First-principles data

r²SCAN+rVV10 predicts that a free-standing (110) film of 6 cation layers cut from tetragonal (P42/nmc) ZrO2 (indexed on a 3.6 × 3.6 × 5.2 Å cell, with 1 H2O taken up on each face per 26 Å² cell) (remark: not checked against measurements; it may have no barrier to the lower form; sensitive to the arrangement of H; only metastable) has an average bond length in cation layer 1 from the surface with the higher vacuum level of 2.128 angstrom, an average bond length in cation layer 2 from the surface with the higher vacuum level of 2.168 angstrom, an average bond length in cation layer 3 from the surface with the higher vacuum level of 2.150 angstrom, an average bond length in cation layer 4 from the surface with the higher vacuum level of 2.158 angstrom, an average bond length in cation layer 5 from the surface with the higher vacuum level of 2.150 angstrom and an average bond length in cation layer 6 from the surface with the higher vacuum level of 2.142 angstrom.
LAK + defect scattering theory gives a P substitutional in Ir [Fm-3m, No. 225] (remark: spin-orbit coupling would change it) a residual resistivity increase per at.% of defects, dilute limit of 5.08 μΩ cm per at.%.
r²SCAN with HSE06 band edges predicts that interstitial K in C [Fd-3m, No. 227] (chemical potentials referenced to the elemental phases) (remark: a lower state may be missing; not converged with the cell's size; not checked against measurements) has an energy of defect formation with the Fermi level at the gap centre of 27.99 eV and a ground-state defect charge for E_F − E_V = E_g/2 of 1 e.
HSE06 gives Mg on Zr's site in ZrSiO4 [I41/amd] (remark: the host's gap may be too narrow) a (0/−2) transition level above the valence band of 1.17 eV and a (0/−2) transition level below the conduction band of 5.27 eV.